Calculated properties

At the PBEsol level, a thin film exposing the (0001) face of V (vanadium) (thickness ≈ 11 Å) shows a lattice parameter along the a axis of 4.186 Å, an average distance from each atom to its closest neighbor of 2.414 Å and a distance between the outermost atomic planes of 9.581 Å.
According to HSE06, Nb<sub>2</sub>AlScO<sub>8</sub> in Cm has a lattice parameter along the a axis of 12.47 Å, a lattice constant b of 3.832 Å and a c of 6.653 Å.
At the r2SCAN level, Si<sub>7</sub>C<sub>5</sub>Ge<sub>2</sub> in Imm2 shows a lattice parameter along the a axis of 3.122 Å, a lattice constant b of 24.12 Å and a c of 4.699 Å.
According to r2SCAN, Al<sub>2</sub>Cu<sub>3</sub>CoHf<sub>2</sub> in P3m1 has a lattice parameter along the a axis of 4.132 Å and a c of 7.978 Å.
At the r2SCAN level, NiRb<sub>2</sub>Br<sub>4</sub>Cl<sub>2</sub> in I4/mmm shows a lattice parameter along the a axis of 7.147 Å and a c of 10.33 Å.
At the r2SCAN level, CuYF<sub>6</sub> in R-3 shows a lattice parameter along the a axis of 5.185 Å and a c of 14.19 Å.
According to r2SCAN, Al<sub>5</sub>Pd in I4/mcm has a lattice parameter along the a axis of 6.358 Å and a c of 9.975 Å.
According to r2SCAN, substitutional S on the O site (S<sub>O</sub>) in Mn<sub>2</sub>Ba<sub>2</sub>As<sub>2</sub>O in C2/m (substitution level 1/4) has a lattice parameter along the a axis of 12.22 Å, a lattice constant b of 4.231 Å, a c of 7.602 Å, a mean dopant–neighbour distance over the 2 closest atoms of 2.344 Å and a relative change in volume per atom of 3.246 %.
According to r2SCAN, substitutional Y on the Au site (Y<sub>Au</sub>) in Au<sub>2</sub>Nb<sub>3</sub> in I4/mmm (substitution level 1/10) has a lattice parameter along the a axis of 3.408 Å, a c of 15.58 Å, a mean dopant–neighbour distance over the 14 closest atoms of 3.124 Å and a relative change in volume per atom of 2.227 %.
At the HSE06+D3 level, Hf<sub>3</sub>SSe<sub>5</sub> in Cm shows a lattice parameter along the a axis of 6.434 Å, a lattice constant b of 11.14 Å, a c of 6.308 Å, a crystallographic density D<sub>x</sub> of 7.066 g/cm^3, an average distance from each atom to its closest neighbor of 2.601 Å and a Hf–neighbour distance averaged over the 6 closest atoms of 2.638 Å.
According to r2SCAN, substitutional Si on the Al site (Si<sub>Al</sub>) (site 5 of 8) in ordered AlP<sub>0.5</sub>As<sub>0.5</sub> in P3m1 (substitution level 1/32) has a lattice parameter along the a axis of 3.939 Å, a c of 25.77 Å, a mean dopant–neighbour distance over the 4 closest atoms of 2.363 Å and a relative change in volume per atom of -0.252 %.
At the r2SCAN level, ordered TiP<sub>0.5</sub>Sb<sub>0.5</sub> in P6<sub>3</sub>/mmc shows a lattice parameter along the a axis of 3.640 Å and a c of 12.56 Å.
According to r2SCAN, substitutional Zn on the Ga site (Zn<sub>Ga</sub>) in GaKSb<sub>4</sub> in Pnma (substitution level 1/8) has a lattice parameter along the a axis of 10.51 Å, a lattice constant b of 4.211 Å, a c of 18.10 Å, a mean dopant–neighbour distance over the 4 closest atoms of 2.692 Å and a relative change in volume per atom of -0.173 %.
According to r2SCAN, substitutional Cl on the N site (Cl<sub>N</sub>) (site 4 of 7) in V<sub>2</sub>Nb<sub>3</sub>Ta<sub>2</sub>N<sub>7</sub> in P3m1 (Cl doping level: 4.76%) has a lattice parameter along the a axis of 2.921 Å, a c of 19.83 Å, a mean dopant–neighbour distance over the 6 closest atoms of 2.330 Å and a relative change in volume per atom of 2.167 %.
According to r2SCAN, Sn<sub>3</sub>ZnPt<sub>4</sub>Ca<sub>2</sub> in P-4m2 has a lattice parameter along the a axis of 4.419 Å and a c of 10.96 Å.
According to r2SCAN, substitutional Sb on the Pb site (Sb<sub>Pb</sub>) in PbPdTi in F-43m (substitution level 1/8) has a lattice parameter along the a axis of 6.258 Å, a mean dopant–neighbour distance over the 4 closest atoms of 2.643 Å and a relative change in volume per atom of -0.482 %.